thermal ALD of Ni2Al3 on Al-terminated Ni2Al3(10-11) from Ni(Me-amd)2, then Al(N(CH3)2)3, then H2, doses: 10 Pa for 2 s then 100 Pa for 10 s then 100 Pa for 10 s, with 5 s purges, Me-amd: N,N'-dimethylacetamidinate
functional: a mean-field microkinetic model on r2SCAN+rVV10//rev-vdW-DF2 (worse than guessing on published processes)
remark: this model missed its lab check; growth from the precursor alone may be false; the precursor already loosens a ligand as it lands; the model has no sink for the precursor's carbon, so any that stays limits growth; saturation is unsure, as dense layers rebuild the surface; no growth of Ni2Al3, with solid C favoured; that may be false, as this functional puts deposition too far uphill
net number of Al atoms deposited per unit area per cycle at 200 °C: 0.00 atoms/nm²
net number of Ni atoms deposited per unit area per cycle at 200 °C: 0.00 atoms/nm²

thermal ALD of CuAl on Al/Cu-terminated η2-CuAl(001) (axes b < c < a) from Cu(P(CH3)3)(acac), then Al(CH3CH(CH2)CH3)3, doses: 10 Pa for 2 s then 100 Pa for 10 s, with 5 s purges, acac: acetylacetonate
functional: a mean-field microkinetic model on optB88-vdW//rev-vdW-DF2 (worse than guessing on published processes)
remark: this model missed its lab check; growth from the precursor alone may be false; the model has no sink for the precursor's carbon, so any that stays limits growth; saturation is unsure, as dense layers rebuild the surface; no growth of CuAl, with solid Al2O3 favoured; that may be false, as this functional puts deposition too far uphill; the co-reactant alone keeps depositing its own metal
net number of Al atoms deposited per unit area per cycle at 100 °C: 0.00 atoms/nm²
net number of Cu atoms deposited per unit area per cycle at 100 °C: 0.00 atoms/nm²
net number of Al atoms deposited per unit area per cycle at 200 °C: 0.00 atoms/nm²
net number of Cu atoms deposited per unit area per cycle at 200 °C: 0.00 atoms/nm²

thermal ALD of Al3Sc on Al/Sc-terminated Al3Sc(111) from Sc(Me-amd)Cp2, then AlCl3, then H2, doses: 10 Pa for 2 s then 100 Pa for 10 s then 100 Pa for 10 s, with 5 s purges, Me-amd: N,N'-dimethylacetamidinate
functional: a mean-field microkinetic model on r2SCAN+rVV10//rev-vdW-DF2 (worse than guessing on published processes)
remark: this model missed its lab check; the model has no sink for the precursor's carbon, so any that stays limits growth; saturation is unsure, as dense layers rebuild the surface; no growth of Al3Sc, with solid ScN favoured; that may be false, as this functional puts deposition too far uphill
net number of Al atoms deposited per unit area per cycle at 200 °C: 0.00 atoms/nm²
net number of Sc atoms deposited per unit area per cycle at 200 °C: 0.00 atoms/nm²

thermal ALD of NiAl on Al-terminated NiAl(100) from Ni(iPr-amd)2, then AlH3(N(CH3)3), doses: 10 Pa for 2 s then 100 Pa for 10 s, with 5 s purges, iPr-amd: N,N'-diisopropylacetamidinate
functional: a mean-field microkinetic model on r2SCAN+rVV10//rev-vdW-DF2 (worse than guessing on published processes)
remark: this model missed its lab check; the model has no sink for the precursor's carbon, so any that stays limits growth; the cycles deposit an excess of the co-reactant's metal, with solid AlN favoured
net number of Al atoms deposited per unit area per cycle at 300 °C: 230000 atoms/nm²
net number of Ni atoms deposited per unit area per cycle at 300 °C: 0.017 atoms/nm²

thermal ALD of CuAl2 on Al/Cu-terminated θ-CuAl2(101) from Cu(hfac)2, then AlCl3, then H2, doses: 10 Pa for 2 s then 100 Pa for 10 s then 100 Pa for 10 s, with 5 s purges, hfac: hexafluoroacetylacetonate
functional: a mean-field microkinetic model on optB88-vdW//rev-vdW-DF2 (worse than guessing on published processes)
remark: this model missed its lab check; the precursor already loosens a ligand as it lands; the model has no sink for the precursor's carbon, so any that stays limits growth; saturation is unsure, as dense layers rebuild the surface; no growth of CuAl2, with solid C favoured; that may be false, as this functional puts deposition too far uphill; not yet steady
net number of Al atoms deposited per unit area per cycle at 200 °C: -0.088 atoms/nm²
net number of Cu atoms deposited per unit area per cycle at 200 °C: -0.012 atoms/nm²
net number of Al atoms deposited per unit area per cycle at 300 °C: -0.066 atoms/nm²
net number of Cu atoms deposited per unit area per cycle at 300 °C: 0.00 atoms/nm²

thermal ALD process for CoAl with CoH(PF3)4 as the first precursor and AlH(CH3)2 as the second reactant on Al- and Co-co-terminated CoAl(110), doses: 10 Pa for 2 s then 100 Pa for 10 s, with 5 s purges
functional: a mean-field microkinetic model on RPBE//rev-vdW-DF2 (worse than guessing on published processes)
remark: this model missed its lab check; growth from the precursor alone may be false; no growth of CoAl, with solid C favoured; that may be false, as this functional puts deposition too far uphill
net number of Al atoms deposited per unit area per cycle at 300 °C: 0.0083 atoms/nm²

thermal ALD of Al3Ti on Al-terminated Al3Ti(110) from Ti(CH3CH(CH3)O)4, then Al(N(CH3)2)3, then H2, doses: 10 Pa for 2 s then 100 Pa for 10 s then 100 Pa for 10 s, with 5 s purges
functional: a mean-field microkinetic model on optB88-vdW//rev-vdW-DF2 (worse than guessing on published processes)
remark: this model missed its lab check; the model has no sink for the precursor's carbon, so any that stays limits growth; saturation is unsure, as dense layers rebuild the surface; no growth of Al3Ti, with solid AlN favoured; that may be false, as this functional puts deposition too far uphill; not yet steady
net number of Al atoms deposited per unit area per cycle at 400 °C: 0.075 atoms/nm²

thermal ALD of RuAl on Al/Ru-terminated RuAl(110) from Ru(dmbd)(CO)3, then Al(CH3CH(CH2)CH3)3, doses: 10 Pa for 2 s then 100 Pa for 10 s, with 5 s purges, dmbd: 2,3-dimethylbutadiene
functional: a mean-field microkinetic model on optB88-vdW//rev-vdW-DF2 (worse than guessing on published processes)
remark: this model missed its lab check; the model has no sink for the precursor's carbon, so any that stays limits growth; no growth of RuAl, with solid Al2O3 favoured; that may be false, as this functional puts deposition too far uphill; not yet steady
net number of Al atoms deposited per unit area per cycle at 100 °C: 0.033 atoms/nm²
net number of Ru atoms deposited per unit area per cycle at 100 °C: 0.00 atoms/nm²

thermal ALD of IrAl on Al/Ir-terminated IrAl(110) from Ir(Me-amd)(CO)2, then Al(C2H5)3, doses: 10 Pa for 2 s then 100 Pa for 10 s, with 5 s purges, Me-amd: N,N'-dimethylacetamidinate
functional: a mean-field microkinetic model on rev-vdW-DF2 (worse than guessing on published processes)
remark: this model missed its lab check; growth from the precursor alone may be false; the precursor already loosens a ligand as it lands; the model has no sink for the precursor's carbon, so any that stays limits growth; by-products leave only because the model's crowding weakens their binding; unlimited, CVD-like growth from an endless supply of gas, off the film's composition, with solid C favoured; not yet steady
net number of Al atoms deposited per unit area per cycle at 200 °C: 0.071 atoms/nm²
net number of Ir atoms deposited per unit area per cycle at 200 °C: 9.6 atoms/nm²

thermal ALD of ZrAl3 on Al-terminated D023-ZrAl3(110) from ZrCl4, then AlI3, then H2, doses: 10 Pa for 2 s then 100 Pa for 10 s then 100 Pa for 10 s, with 5 s purges
functional: a mean-field microkinetic model on rev-vdW-DF2 (worse than guessing on published processes)
remark: this model missed its lab check; saturation is unsure, as dense layers rebuild the surface; no growth of ZrAl3; that may be false, as this functional puts deposition too far uphill
net number of Al atoms deposited per unit area per cycle at 200 °C: 0.00 atoms/nm²
net number of Zr atoms deposited per unit area per cycle at 200 °C: 0.00 atoms/nm²